1. chalcopyrite copper indium telluride: DD-r2SCANH with spin-orbit coupling lowest direct band-to-band transition energy minus band gap in DD-r2SCANH 0.00 eV
2. alpha-AlF3 (R-3c): DFT-HSE06 computed min. direct gap 10.53 eV; vs expt.: band gap = 11.0 eV (approximate value)
3. LaTiN2 (#129): r2SCAN+rVV10, for the best-conducting or the mean polarisation (remark: above a zero of ε1 at 0.69 eV that is too damped to count) Epl of the lowest plasmon mode (best-conducting or average polarization) 2.20 eV
4. MoTeSe (Pm), (102) surface: r2SCAN+rVV10 (remark: may be polar) surface energy γ 0.80 J m⁻²
5. bismuth scandate (BiScO3) (#161): DFT-r2SCAN magnetic moment 0.00 μB per atom
6. ZnPt3O4 (#218): DFT-r2SCAN formation energy from the elements -0.64 eV/atom
7. TlAuS(011) slab (#51): DFT-r2SCAN surface energy γ 0.21 J m⁻²
8. InGe2P(100) slab (#8): r2SCAN+rVV10 surface energy γ 0.80 J m⁻²
9. NaGe3P3 (#26): r2SCAN+rVV10 bulk modulus K 32 GPa
10. ZnAl2SnP4 (#82): DFT-HSE06 computed min. direct gap 2.18 eV, computed band gap including spin-orbit coupling 2.02 eV
11. CoGeTe (P21/c): Boltzmann transport at a constant relaxation time (r2SCAN's bands fitted to HSE06's, with spin-orbit coupling) maximum n-type power factor at 600 K (τ = 10 fs) 66.4 μW/(cm K²), peak thermoelectric power factor (PF) for electrons along the most favorable axis at 600 K with a constant relaxation time of 10 fs 136.4 μW/(cm K²), maximum p-type power factor at 600 K (τ = 10 fs) 43.6 μW/(cm K²), doping-optimized p-type power factor along the most favorable axis at 600 K for a 10 fs scattering time 68.8 μW/(cm K²), undoped Seebeck coefficient at 600 K 221 μV/K, electron conductivity effective mass at n = 10²¹ cm⁻³ and 600 K 0.70 mₑ
12. Sc3Ga4O10 (#166): DFT-r2SCAN cell volume per atom 11.6 Å^3/atom
13. Rh2WO6 (P312): Meep, on r2SCAN+U with the gap of HSE06 ER of the wire-grid polarizer (WGP) at 365 nm 23.3 dB, transmission of the wire grid at 365 nm 68 %
14. Pd2TiO6 (#11): DFT-HSE06 computed min. direct gap 2.62 eV
15. LiCaPO4 (P31c): PBE0 computed band gap Eg 7.81 eV
16. ordered IrGe0.25Si0.75(010) slab (#6): DFT-r2SCAN surface energy γ 1.95 J m⁻²